crystal & space group & method & calculated total gap width in the non-metallic spin channel [eV] \\
\hline
BaSr₂FeO₅ & Immm, #71 & r2SCAN+U & 2.31 \\
CaBiCr₂O₈ & I-4m2, #119 & r2SCAN meta-GGA & 2.94 \\